Computed values

At the DFT (r2SCAN) level, a regular Si-O bond near the interface of SiO2 on the polar faces of GaN (1.3 Å into the amorphous SiO2 from interface 1, the Ga face, (0001), of GaN against SiO2, total charge 0, reaction: among the atoms of Si-O + H2, a step that breaks Ga-O and H-H and forms Ga-H and O-H) (remark: one path at one site in one model; a more direct path may be much lower; only H's modes are counted; not checked against measurements) shows a zero-point correction to the forward barrier (with hydrogen) of 0.038 eV, a zero-point correction to the forward barrier (with deuterium) of 0.027 eV, a zero-point correction to the reverse barrier (with hydrogen) of -0.122 eV, a zero-point correction to the reverse barrier (with deuterium) of -0.086 eV, a zero-point correction to the reaction energy (with hydrogen) of 0.159 eV and a zero-point correction to the reaction energy (with deuterium) of 0.113 eV.